First-principles data

Q: What does r2SCAN meta-GGA give for Zn substituting for Cu in YCu3Se3 in R-3 (1 in 12)?
A: The unit-cell parameter a is 6.952 Å, the c-axis length is 19.98 Å, the mean distance between the dopant and its 7 nearest neighbours is 2.677 Å and the volume change per atom is 1.129 %.